Simulation summary

When Hg3Zn3SSe5 [P3m1] is calculated with Stillinger-Weber (force field), the softest optical mode frequency at q = 0 (negative if unstable) is 26.60 1/cm.
When Hg3Zn3Se5Te [P3m1] is calculated with SevenNet-l3i5 (machine-learned potential), the softest optical mode frequency at q = 0 (negative if unstable) is 18.18 1/cm.
We ran DFT-PBEsol on InAl3P4 [Amm2] (+2% equibiaxial strain in (100)) and found that its softest optical mode frequency at q = 0 (negative if unstable) is 69.94 1/cm.
When Li2SnO3 [Cmc2_1] is calculated with DFT-PBEsol, the softest optical mode frequency at q = 0 (negative if unstable) is 97.40 1/cm.
We ran PET-OMAD-S (machine-learned potential) on BaCd2 [P6/mmm] and found that its softest optical mode frequency at q = 0 (negative if unstable) is 76.66 1/cm.
We ran PET-OMat-S (machine-learned potential) on Fe2Ni12InGa [I4/mmm] and found that its softest optical mode frequency at q = 0 (negative if unstable) is 102.9 1/cm.
We ran DFT-PBEsol on Ca2Ir4ZnGa3 [P-4m2] and found that its softest optical mode frequency at q = 0 (negative if unstable) is 36.26 1/cm.
When Ta4V2Ge5 [Ibam] is calculated with PET-OMat-S (machine-learned potential), the softest optical mode frequency at q = 0 (negative if unstable) is 69.27 1/cm.
We ran SevenNet-0 (machine-learned potential) on ScFeNiGe2 [I-4m2] and found that its softest optical mode frequency at q = 0 (negative if unstable) is 79.11 1/cm.
When Ca2CdPt4Ge3 [P-4m2] is calculated with DFT-HSE06, the softest optical mode frequency at q = 0 (negative if unstable) is 33.42 1/cm.
We ran MACE-MPA-0 (machine-learned potential) on Mn2PdAuSb2 [P-4m2] and found that its softest optical mode frequency at q = 0 (negative if unstable) is 58.54 1/cm.
We ran DFT-HSE06 on ZrNi3Ge2Si2 [Pm] and found that its softest optical mode frequency at q = 0 (negative if unstable) is 73.39 1/cm.
When Ba3SiAlSn2 [Imm2] is calculated with PET-MAD-S 1.6 (machine-learned potential), the softest optical mode frequency at q = 0 (negative if unstable) is 48.15 1/cm.
We ran MACE-MPA-0 (machine-learned potential) on RuAg2Cu3 [P3m1] and found that its softest optical mode frequency at q = 0 (negative if unstable) is 42.30 1/cm.
We ran DFT-PBEsol on SrMgAl4 [F-43m] and found that its softest optical mode frequency at q = 0 (negative if unstable) is 138.9 1/cm.
We ran PET-OMat-S (machine-learned potential) on TiRhPdGa [F-43m] and found that its softest optical mode frequency at q = 0 (negative if unstable) is 81.47 1/cm.
When LaTlSeTe [R3m] is calculated with PET-OMat-S (machine-learned potential), the softest optical mode frequency at q = 0 (negative if unstable) is 39.21 1/cm.
We ran DFT-PBEsol on TiRu2Al5 [Pmmm] and found that its softest optical mode frequency at q = 0 (negative if unstable) is -85.01 1/cm.
When Sc3AlO [Pm-3m] is calculated with MACE-MPA-0 (machine-learned potential), the softest optical mode frequency at q = 0 (negative if unstable) is 147.6 1/cm.
We ran MACE-MPA-0 (machine-learned potential) on FeNi3S4 [P-43m] and found that its softest optical mode frequency at q = 0 (negative if unstable) is 79.64 1/cm.
When B2Al3P5 [R3m] is calculated with PET-OMat-S (machine-learned potential), the softest optical mode frequency at q = 0 (negative if unstable) is 76.70 1/cm.
We ran MACE-MPA-0 (machine-learned potential) on Ti6MoCu [Pmmm] and found that its softest optical mode frequency at q = 0 (negative if unstable) is 104.2 1/cm.
When Zr3WSe6 [R-3] is calculated with PET-OMat-S (machine-learned potential), the softest optical mode frequency at q = 0 (negative if unstable) is 91.94 1/cm.
When AuAs3O8 [C2/m] is calculated with DFT-PBEsol, the softest optical mode frequency at q = 0 (negative if unstable) is -82.52 1/cm.